Calculated properties

formula  symmetry  system  method  remark  result
surface reaction CH2NH2* → CHNH2* + H* over θ-CuAl2(101) (Al/Cu termination)  -  -  harmonic transition-state theory on rev-vdW-DF2  this method missed its lab check on barriers  log10(kf/s⁻¹) at 200 °C 0.2; log10(kf/s⁻¹) at 300 °C 2.4; log10(kf/s⁻¹) at 400 °C 4.0; log10(k_rev/s⁻¹) at 300 °C, per site at unit coverages 6.3
clean Cu2O(111)  -  reaction CuCl(CO)* + H* (on O) → Cu vacancy holding 1 H + CuCl(CO)(g) at a top Cu atom (originally bonded to 1 O), 1.24 nm² supercell  r²SCAN+rVV10  not checked against measurements; a state may be metastable; its electronic state is in doubt  energy change on desorption of the etch product 2.29 eV
gaseous NiH(dmap)  -  dmap: 1-dimethylamino-2-propoxide  PBE0-D3(BJ)//ωB97X-D3(BJ)  the singlet is spin-contaminated, so the true gap may be twice this  singlet–triplet gap (ES − ET) 32.2 kJ/mol
α-Al2O3  -  substitutional silver on the aluminum site (AgAl), charge 0, spin 1, about C3 symmetry, nucleus: Al with 6 O at 1.82 to 1.99 Å, 3.25 Å from the atom with the most spin, mean of 3 alike  PBEsol on HSE06 geometries  the sign means little, as η is near 1  ²⁷Al CQ -2.97 MHz
HfSiO4  I41/amd  Al on Si's site next to Al on Si's site, charge 0, atom: Hf with 7 O at 2.04 to 2.19 Å, 3.2 Å from the defect  HSE06 ΔSCF on r²SCAN geometries  such values missed their lab check, which had only other elements; the frozen core may make Hf's shifts 10 to 20% too large  Hf 4f core-level shift relative to the perfect crystal 0.06 eV
monoclinic HfO2  -  lanthanum-niobium pair (LaHf–NbHf), charge -1, spin 1/2, about C1 symmetry, nucleus: O with 1 Nb at 2.04 Å and 2 Hf at 2.07 to 2.12 Å, 2.04 Å from the atom with the most spin  HSE  the sign means little, as η is near 1  oxygen-17 quadrupole coupling constant (QCC) 1.74 MHz; electric field gradient asymmetry parameter 0.98
wurtzite ZnO  -  silver-nitrogen pair (AgZn–NO), charge 0, spin 1, about C1 symmetry, nucleus: Ag with 1 N at 2.02 Å and 3 O at 2.15 to 2.25 Å, part of the defect, 2.02 Å from the atom with the most spin  PBEsol on HSE06 geometries  transition-metal guests' couplings missed their lab check; the ground state is unsure; rough, as it's sensitive to the k-mesh; the orbital term is left out, and may be large  ¹⁰⁷Ag isotropic hyperfine parameter A_iso -16.1 MHz; (A∥ − A_iso)/2 for ¹⁰⁷Ag -15.3 MHz
OH-terminated α-cristobalite SiO2(101) with 4.9 single Si-OH groups per nm²  -  gain peak (mostly the C-H stretch of CH bonded to two C and Ru) in the infrared difference spectrum (after less before, reacting groups only, field normal to the surface, 20 cm-1 line width) of the step O-H* + RuCpEt(CO)2 → O-Ru(C5H5)(CO)2* + C2H6, 1.6 nm² surface cell  r²SCAN+rVV10  such values missed their lab check in r2SCAN+rVV10; the product may have lower forms  harmonic vibrational frequency 3244 1/cm